amorphous InGaZnO4 of low density (5.24 g/cm³), In atom (with a share of the trapped electrons; neighbours O at 2.12, 2.14, 2.39 and 2.43 Å; nearest metal Ga at 2.64 Å; 1.92 Å from the defect) at an O vacancy (charge 0; the missing O was bonded to 1 In, 1 Ga and 2 Zn; nearest metals Ga at 1.5 Å, In at 1.9 Å, Zn at 2.4 Å, Zn at 2.5 Å and Zn at 3.6 Å) by LAK on r2SCAN geometries (remark: such values missed their lab check, which had only other elements; a learned potential made the glass) => quadrupole coupling C_Q of ¹¹⁵In -373 MHz, field-gradient asymmetry η 0.53